MoCl4 adsorbed on Mo(111) / detailed balance with unit sticking on rev-vdW-DF2 (remark: this method missed its lab check on binding energies; some starts fell apart, so it may be short-lived) / desorption rate constant at 200 °C, log10(k/s⁻¹) -41.4 / desorption rate constant at 300 °C, log10(k/s⁻¹) -31.0 / desorption rate constant at 400 °C, log10(k/s⁻¹) -23.8